Simulation summary

formula  symmetry  system  functional  remark  result
KAgF5  C2/m  -  mBEEF  doubtful: it includes the strain energy of another functional's geometry  E_form -1.71 eV/atom
monoclinic Bi2InS4Cl  C2/m, no. 12  Bi-site Si, 1 of 6 replaced  r2SCAN+rVV10  -  total spin moment per cell 1 μ_B; max. atomic spin moment ms 0.294 μ_B
rhombohedral HfNi4Al3  R-3m, no. 166  Al-site Zn (8-fold site), 1 of 12 replaced  r2SCAN  -  substitution energy E_sub 0.89 eV
trigonal CaLaPd2As2(11-20) surface  P-3m1, no. 164  8.6 Å thick film  r2SCAN  -  density of states within about 0.2 eV of the Fermi energy 0.705 states/eV per atom
ScHfCu  -  (100) film, about 8 Å thick, with Ni for the outermost Cu  r2SCAN  -  magnetic moment per atom 0.12 μ_B/atom
rhombohedral Ba3SbO6  R-3, no. 148  Sb-site Bi, 1 of 4 replaced  r2SCAN  -  density of states within about 0.4 eV of the Fermi energy 0.839 states/eV per atom
triclinic Ge4Se7O  P1, no. 1  -  HSE06  -  average bond length from Se to its 2 closest atoms 2.368 Å
monoclinic ordered Mg0.4Cd0.1Hg0.5Te  C2, no. 5  -  vdW-DF-cx  doubtful: it includes the strain energy of another functional's geometry  E_form -0.42 eV/atom
monoclinic ordered CdSe0.2S0.4Te0.4  Cm, no. 8  -  TPSS  doubtful: it includes the strain energy of another functional's geometry  formation energy referenced to the Imm2 phases of Cd5S3Te2 and Cd5Se3Te2 1.653 meV atom⁻¹
orthorhombic Fe3PtNi2  Cmmm, no. 65  -  MACE-MPA-0 (machine-learned potential)  -  Voigt–Reuss–Hill shear modulus 75.21 GPa; isotropic Young's modulus in the Voigt–Reuss–Hill (VRH) scheme 198.0 GPa; Poisson's ratio (Voigt–Reuss–Hill average) 0.316; speed of sound (longitudinal, polycrystalline) 5.100 km s⁻¹; polycrystalline shear wave velocity 2.643 km s⁻¹; Debye temperature from elastic wave velocities 381.2 K
Pt5SiBi  P4/mmm  neutral Pt vacancy (11-fold site), 28-atom cell, from the pure elements  PBEsol  -  energy of formation 0.93 eV
rhombohedral RhPt3Al4  R3, no. 146  -  HSE06  -  density of states within about 0.4 eV of the Fermi energy 0.363 states/eV per atom
monoclinic Sn11Si  C2, no. 5  -  r2SCAN+rVV10  -  optical absorption threshold at 10 per micron 0.906 eV; optical reflectance for 589 nm light 64.55 %; refractive index at 589 nm 4.876; k (589 nm) 4.527; refractive index at 193 nm 0.613; k (193 nm) 2.183
tetragonal Mg2IrSi2  P4/mbm, no. 127  -  PBEsol  -  density of states within about 0.2 eV of the Fermi energy 0.158 states/eV per atom
monoclinic Hf4NiGe4  C2/m, no. 12  -  optB88-vdW  -  density of states within about 0.4 eV of the Fermi energy 0.443 states/eV per atom
Ga3BN2As2  Cm  neutral Ga vacancy (site 2 of 3), 32-atom cell, from the pure elements  PET-OMat-S (machine-learned potential)  -  energy of formation 2.27 eV